DFT results

Compound & Case & Theory & Remark & Average effective coordination number of Ba & Mean Ba–ligand bond length [Å] & ⟨q$_{Bader}$⟩ of Ba [e] & Bond-vector change averaged over bonds far from the dopants [Å] \\
\hline
7-cation-layer free-standing (100) slab of NaCl-type MgO (Fm-3m) & p(3×3), clean surfaces, 1 Ba on Mg sites per 79 Å², dopants one cation layer below the surface & r2SCAN+rVV10 & not checked against measurements & 5.7 & 2.398 & 1.31 & 0.01 \\